Formula; Symmetry; Case; Theory; E_vac − E_F [eV]; experimental value
trigonal Ta4Nb5; P-3m1; (10-10) surface, 12.0 Å thick layer; DFT (r2SCAN); 3.82; -
Ti8Nb; I4/mmm; (001) surface, 6.0 Å film; DFT (r2SCAN); 3.95; -
monoclinic Ta2WMo2S10; Cm; isolated sheet, 2-layer; DFT (r2SCAN); 6.00; -
tetragonal Ca4PdAg; P4/mcc; (1 0 1) surface, 9.5 Å thick layer; mBEEF; 2.92; -
Y4Ge2N; I4/mmm; (001) surface, 15.1 Å film; r2SCAN+rVV10; 2.79; -
orthorhombic LaZn4; Cmcm; (1 1 0) surface, 15.9 Å thick layer; DFT-PBEsol; 3.62; -
4H-Ag; P6_3/mmc; (10-11) surface, 6.6 Å thick layer; MS-PBEl; 4.31; Ag (Fm-3m): work function = 4.74 eV
MgZrSn; -; (001) surface slab, ca. 8 Å thick, in the ordered crystal's own setting, outermost Sn sites occupied by Pb; HISS; 4.30; -